First-principles data

Sb<sub>2</sub>OS<sub>2</sub> (space group Cmc2<sub>1</sub>) | GW (G0W0@r2SCAN) | photon energy at which the absorption coefficient reaches 10 μm⁻¹: 2.312 eV | reflectance R at λ = 589 nm: 34.71 % | refractive index at a wavelength of 589 nm: 3.858 | Im(ñ) at 589 nm: 0.183 | refractive index at a wavelength of 193 nm: 1.468 | Im(ñ) at 193 nm: 2.186 [experiment: Sb2OS2 (kermesite, P-1): refractive index = 2.75 (at 589 nm, anisotropic crystal)]
Th<sub>2</sub>Tl<sub>2</sub>Au<sub>2</sub>SeS<sub>5</sub> (space group Amm2) | PBEsol | photon energy at which the absorption coefficient reaches 10 μm⁻¹: 2.159 eV | reflectance R at λ = 589 nm: 36.12 % | refractive index at a wavelength of 589 nm: 3.974 | Im(ñ) at 589 nm: 0.378 | refractive index at a wavelength of 193 nm: 1.911 | Im(ñ) at 193 nm: 1.794
Ga<sub>5</sub>AlN<sub>5</sub>As (space group P3), gallium-site indium (site 3 of 3), x_In = 20% | LDA | photon energy at which the absorption coefficient reaches 10 μm⁻¹: 3.050 eV | reflectance R at λ = 589 nm: 24.44 % | refractive index at a wavelength of 589 nm: 2.943 | Im(ñ) at 589 nm: 0.183 | refractive index at a wavelength of 193 nm: 2.343 | Im(ñ) at 193 nm: 1.890
Rh<sub>4</sub>Bi<sub>3</sub>PS<sub>4</sub> (space group R3) | WC | photon energy at which the absorption coefficient reaches 10 μm⁻¹: 0.998 eV | reflectance R at λ = 589 nm: 51.11 % | refractive index at a wavelength of 589 nm: 4.119 | Im(ñ) at 589 nm: 2.738 | refractive index at a wavelength of 193 nm: 1.645 | Im(ñ) at 193 nm: 1.739
Ca<sub>6</sub>Sn<sub>2</sub>NF (space group Fm-3m) | HSEsol+SOC | photon energy at which the absorption coefficient reaches 10 μm⁻¹: 1.231 eV | reflectance R at λ = 589 nm: 36.02 % | refractive index at a wavelength of 589 nm: 3.509 | Im(ñ) at 589 nm: 1.267 | refractive index at a wavelength of 193 nm: 0.928 | Im(ñ) at 193 nm: 1.714
ZnSbI (space group P2<sub>1</sub>/m) | r2SCAN+D3(BJ) | photon energy at which the absorption coefficient reaches 10 μm⁻¹: 2.172 eV | reflectance R at λ = 589 nm: 29.73 % | refractive index at a wavelength of 589 nm: 3.347 | Im(ñ) at 589 nm: 0.396 | refractive index at a wavelength of 193 nm: 1.230 | Im(ñ) at 193 nm: 1.600
Sc<sub>2</sub>SbAsO<sub>8</sub> (space group P-1) | PBEsol | photon energy at which the absorption coefficient reaches 10 μm⁻¹: 3.589 eV | reflectance R at λ = 589 nm: 15.88 % | refractive index at a wavelength of 589 nm: 2.325 | Im(ñ) at 589 nm: 0.001 | refractive index at a wavelength of 193 nm: 2.130 | Im(ñ) at 193 nm: 0.937
Ba<sub>2</sub>N<sub>6</sub>BrCl (space group Pm) | HSE06 | photon energy at which the absorption coefficient reaches 10 μm⁻¹: 5.835 eV | reflectance R at λ = 589 nm: 9.205 % | refractive index at a wavelength of 589 nm: 1.871 | Im(ñ) at 589 nm: 0.000 | refractive index at a wavelength of 193 nm: 2.776 | Im(ñ) at 193 nm: 0.976
Mo<sub>3</sub>WS<sub>4</sub>Se<sub>4</sub> (space group Pm) | r2SCAN+D3(BJ) | photon energy at which the absorption coefficient reaches 10 μm⁻¹: 1.842 eV | reflectance R at λ = 589 nm: 40.08 % | refractive index at a wavelength of 589 nm: 4.396 | Im(ñ) at 589 nm: 0.480 | refractive index at a wavelength of 193 nm: 1.636 | Im(ñ) at 193 nm: 2.345
Mg<sub>3</sub>ZnHf<sub>4</sub>N<sub>8</sub> (space group C2) | PBEsol (remark: doubtful: it relaxed to a cell whose proportions differ from the given one's by over 8%) | photon energy at which the absorption coefficient reaches 10 μm⁻¹: 3.473 eV | reflectance R at λ = 589 nm: 21.30 % | refractive index at a wavelength of 589 nm: 2.715 | Im(ñ) at 589 nm: 0.000 | refractive index at a wavelength of 193 nm: 2.175 | Im(ñ) at 193 nm: 2.351
FrAg3S2 (space group P-3m1) | r2SCAN | photon energy at which the absorption coefficient reaches 10 μm⁻¹: 2.844 eV | reflectance R at λ = 589 nm: 17.34 % | refractive index at a wavelength of 589 nm: 2.427 | Im(ñ) at 589 nm: 0.000 | refractive index at a wavelength of 193 nm: 1.296 | Im(ñ) at 193 nm: 0.924
CoRhAs<sub>2</sub>P<sub>2</sub> (space group Pc) | r2SCAN0 | photon energy at which the absorption coefficient reaches 10 μm⁻¹: 2.163 eV | reflectance R at λ = 589 nm: 45.66 % | refractive index at a wavelength of 589 nm: 5.144 | Im(ñ) at 589 nm: 0.346 | refractive index at a wavelength of 193 nm: 1.964 | Im(ñ) at 193 nm: 2.987
Mg<sub>3</sub>BN<sub>3</sub> (space group P4/mmm) | PBEsol | photon energy at which the absorption coefficient reaches 10 μm⁻¹: 3.280 eV | reflectance R at λ = 589 nm: 16.04 % | refractive index at a wavelength of 589 nm: 2.329 | Im(ñ) at 589 nm: 0.114 | refractive index at a wavelength of 193 nm: 2.411 | Im(ñ) at 193 nm: 1.024
BaAlGaB<sub>2</sub>O<sub>7</sub> (space group R3) | mTASK | photon energy at which the absorption coefficient reaches 10 μm⁻¹: 8.683 eV | reflectance R at λ = 589 nm: 3.590 % | refractive index at a wavelength of 589 nm: 1.468 | Im(ñ) at 589 nm: 0.000 | refractive index at a wavelength of 193 nm: 1.570 | Im(ñ) at 193 nm: 0.000
NaGaO<sub>2</sub> (space group I-42d), sodium-site lithium, 1/8 substitution | PBEsol | photon energy at which the absorption coefficient reaches 10 μm⁻¹: 3.926 eV | reflectance R at λ = 589 nm: 9.399 % | refractive index at a wavelength of 589 nm: 1.884 | Im(ñ) at 589 nm: 0.000 | refractive index at a wavelength of 193 nm: 1.631 | Im(ñ) at 193 nm: 0.460
Yb<sub>2</sub>O<sub>2</sub>S (space group P-3m1) | EV93 | photon energy at which the absorption coefficient reaches 10 μm⁻¹: 5.064 eV | reflectance R at λ = 589 nm: 15.38 % | refractive index at a wavelength of 589 nm: 2.290 | Im(ñ) at 589 nm: 0.000 | refractive index at a wavelength of 193 nm: 2.889 | Im(ñ) at 193 nm: 0.999